Computed values

We ran RPBE on a 5-atom Ni cluster on bare TiN(100) (lowest form found, unreacted with the surface) (remark: the same calculation in r2SCAN+rVV10 missed its lab check) and found that its per-atom dissociation energy of the supported cluster into isolated adatoms is 0.97 eV, its dissociation energy for loss of one atom as an isolated adatom is 1.51 eV, its formation energy per atom with respect to bulk metal is 0.98 eV, its mean adsorption energy per atom relative to free atoms (positive = exothermic) is 3.16 eV and its energy to split into supported clusters of 3 and 2 atoms is 1.86 eV.

When W_2 supported on non-terminated Si(100) with a p(2×2) buckled-dimer structure (lowest form found, unreacted with the surface) is calculated with rev-vdW-DF2 (remark: the same calculation in r2SCAN+rVV10 missed its lab check; may include a change of the surface itself; rests on an intact structure that is metastable against reacting with the surface), the per-atom dissociation energy of the supported cluster into isolated adatoms is 0.45 eV, the dissociation energy for loss of one atom as an isolated adatom is 0.91 eV, the formation energy per atom with respect to bulk metal is 2.37 eV and the mean adsorption energy per atom relative to free atoms (positive = exothermic) is 6.36 eV.